First-principles data

AgYS2 (No. 19)
functional: r2SCAN+D3(BJ)-ATM
ΔEf: -1.64 eV atom⁻¹

beta-quartz germanium(IV) oxide (No. 180)
functional: revTPSS
ΔEf: -1.59 eV atom⁻¹
experiment: GeO2 (phase not stated): formation enthalpy -580 kJ/mol (298 K)